DFT results

Cr3Si (Pm-3n), +3% biaxial strain in the (001) plane by AM05 => DOS near E_F (about ±0.2 eV) 0.719 states/eV per atom, energy relative to the unstrained structure 32.53 meV atom⁻¹, average in-plane stress (σ_xx + σ_yy)/2 (tensile > 0) 15.15 GPa
Sn4SiGe3 (R3m, #160), +1.5% axial strain along [0001] at fixed cross-section by DFT (PBEsol) => DOS near E_F (about ±0.2 eV) 0.139 states/eV per atom, energy relative to the unstrained structure 1.712 meV atom⁻¹, axial stress under uniaxial loading (tensile positive) 1.464 GPa
AlB4As3P2 (Fmm2, #42) by DFT (LDA) => DOS near E_F (about ±0.2 eV) 0.047 states/eV per atom
NbCo (R-3m) by HISS => DOS near E_F (about ±0.2 eV) 0.613 states/eV per atom, spin polarization ratio near the Fermi energy 14.59 %, largest local magnetic moment (spin contribution) 1.931 μ_B, energy difference ΔE with respect to the Pmma phase -289.7 meV atom⁻¹
Mo6SnSi (P4/mmm) by DFT (LDA) => DOS near E_F (about ±0.2 eV) 0.877 states/eV per atom
Al3S2 (R-3m, #166) by hybrid DFT (HSE06) => DOS near E_F (about ±0.2 eV) 0.289 states/eV per atom
MnFeZn4 (Immm, #71), shear strain of +3.38% between the [100] and [001] directions by DFT (r2SCAN) => DOS near E_F (about ±0.2 eV) 0.350 states/eV per atom, spin polarization ratio near the Fermi energy -38.90 %, largest local magnetic moment (spin contribution) 3.816 μ_B, energy relative to the unstrained structure 2.751 meV atom⁻¹, shear stress σ_s 1.889 GPa
AgZnIn2 (R-3m, #166) by DFT (LDA) => DOS near E_F (about ±0.2 eV) 0.331 states/eV per atom